Computed values

an isolated pair of neutral Ta and Bi atoms, lowest electronic state found, positive if the Bi end is positive by scalar-relativistic r2SCAN => dipole moment μ at an interatomic distance of 0.45 Å 0.48 D, dipole moment μ at an interatomic distance of 0.5 Å -2.97 D, dipole moment μ at an interatomic distance of 0.6 Å -5.94 D, dipole moment μ at an interatomic distance of 0.7 Å -5.28 D, dipole moment μ at an interatomic distance of 0.8 Å -4.64 D, dipole moment μ at an interatomic distance of 0.9 Å -4.49 D